DFT results

Q: What does DFT-r2SCAN give for a neutral missing O atom (V_{O}) (site 2 of 4) in Cu2NaH2Se2O10 in C2/m, monoclinic (34-atom cell)?
A: The mean outward relaxation of the nearest neighbours around the defect is 0.428 Å and the displacement d_max of the most displaced host atom is 1.432 Å.

Task: estimate the DFT-r2SCAN result for a neutral missing Ru atom (V_{Ru}) (site 2 of 4) in Al3PtRu4Ti2 in R3m, rhombohedral (30-atom cell).
Answer: mean outward relaxation of the nearest neighbours around the defect -0.027 Å and displacement d_max of the most displaced host atom 0.104 Å

Q: What does DFT-r2SCAN give for a neutral Pt vacancy (site 1 of 4) in Hf2Pt9Sb in P4/mmm (24-atom cell)?
A: The mean outward relaxation of the nearest neighbours around the defect is -0.012 Å and the displacement d_max of the most displaced host atom is 0.049 Å.

Task: estimate the DFT-r2SCAN result for a neutral missing Au atom (V_{Au}) in Sn4AuK3 in Pmmn, orthorhombic (32-atom cell).
Answer: mean outward relaxation of the nearest neighbours around the defect -0.013 Å and displacement d_max of the most displaced host atom 0.146 Å

Q: What does DFT-r2SCAN give for a neutral Tl-on-La antisite in LaYTl2S4 in P2/m (32-atom cell)?
A: The mean outward relaxation of the nearest neighbours around the defect is -0.087 Å and the displacement d_max of the most displaced host atom is 0.103 Å.

Task: estimate the DFT-r2SCAN result for a neutral Hf-on-As antisite defect (Hf_{As}) in CuHf6As2 in P31m, trigonal (27-atom cell).
Answer: mean outward relaxation of the nearest neighbours around the defect 0.072 Å and displacement d_max of the most displaced host atom 0.206 Å

Task: estimate the DFT-r2SCAN result for a neutral missing Cs atom (V_{Cs}) (6-fold site) in AgCs3F4 in Immm, orthorhombic (32-atom cell).
Answer: mean outward relaxation of the nearest neighbours around the defect 0.193 Å and displacement d_max of the most displaced host atom 0.219 Å

Task: estimate the DFT-r2SCAN result for a neutral missing Cu atom (V_{Cu}) in GaCu2Hf2 in P4/mbm, tetragonal (30-atom cell).
Answer: mean outward relaxation of the nearest neighbours around the defect -0.030 Å and displacement d_max of the most displaced host atom 0.094 Å